Simulation summary

crystal  case  method  remark  log10 of the gas-surface reaction rate in s⁻¹ per free site at a reactant gas pressure of 1 Torr and 100 °C  log10 of the gas-surface reaction rate in s⁻¹ per free site at a reactant gas pressure of 1 Torr and 200 °C  log10 of the gas-surface reaction rate in s⁻¹ per free site at a reactant gas pressure of 1 Torr and 300 °C  log10 of the gas-surface reaction rate in s⁻¹ per free site at a reactant gas pressure of 1 Torr and 400 °C
alpha-cristobalite SiO2 (101) surface, single silanol coverage 4.9 /nm²  reaction O-WCl4* + H2 → O-WHCl3* + HCl (co-reactant's ligand exchange; following O-H* + WCl5 → O-WCl4* + HCl; the grafted W is bonded to one O and one OH of the surface), slab model with a 1.63 nm² lateral cell  transition-state theory on r2SCAN+rVV10  this method missed its lab check on barriers; the products lie above the transition state  -8.9  -6.1  -4.2  -2.9